According to HSE06, Y₃₆CrMo₅O₇₂ (P1̄) has a theoretical band-gap energy of 2.1 eV.
At the r²SCAN level, cadmium metavanadate (Pnma) shows a magnetic moment per atom of 0.0 μB per atom.
At the r²SCAN level, the (1 0 7) face of Mg₂PdCd₂ (I4/mmm) shows a surface energy σ of 0.8 J m⁻².
At the the study of a defect (r2SCAN, against HSE06's band edges) level, H at an interstitial site in iridarsenite (iridium diarsenide) shows a defect formation energy at mid-gap under the most favorable growth conditions of 1.75 eV.
According to HSE06, HfSi₂O₆ (C2/c) has a theoretical band-gap energy of 6.4 eV.
At the r2SCAN+rVV10 level, Sc₅As₄Se (Immm) shows a shear modulus G of 65 GPa and a modulus of elasticity of 158 GPa.
Experiment gives MgSiP2 (I-42d) a band gap of 2.03 eV (chalcopyrite, 298 K, pseudodirect, E perpendicular to c, photoconductivity). According to HSE06, chalcopyrite magnesium silicon phosphide (I4̄2d) has a theoretical band-gap energy of 2.0 eV.
At the r²SCAN level, Cd₄OS₃ (Pmn2₁) shows a mass density of 5.14 g/cm³, a decomposition energy (negative if stable) of 37 meV atom⁻¹ and a cohesive energy (E_coh) of 2.87 eV atom⁻¹.
At the r²SCAN level, CaZrGeO5 (P-1) shows a magnetic moment per atom of 0.0 μB per atom.
According to r²SCAN, TiNb₃O₆ (R3̄) has a shear modulus G of 79 GPa and a modulus of elasticity of 205 GPa.
At the r²SCAN level, the (112) surface of La2Ni4GeSb3 (P4mm) (remark: on the NiGe side of (112), O next to La, H to Ni) shows a ΔE‡_diss(H₂O*, r²SCAN) of 0.56 eV and an energy of the H₂O dissociation transition state with the r2SCAN functional of -0.311 eV.
According to r²SCAN, La₃ScAl₈ (R3m) has an E_f of -0.5 eV atom⁻¹.
At the r²SCAN level, RuIr₃O₈ (Immm) shows a mass density of 10.55 g/cm³, a decomposition energy (negative if stable) of -1 meV atom⁻¹, a cohesive energy (E_coh) of 5.22 eV atom⁻¹ and a Fermi-level density of states of 0.42 per eV per atom.
According to r²SCAN, Mo₃PdPtN (P2₁3) has an average volume per atom of 13 A^3/atom.
According to r²SCAN, Nd₅AgTe₄ (Immm) has a mass density of 7.04 g/cm³, a decomposition energy (negative if stable) of 25 meV atom⁻¹ and a Fermi-level density of states of 0.49 per eV per atom.
According to r²SCAN, the (111) surface of Sc2SbS (Pnma) has a work function Φ of 2.9 eV.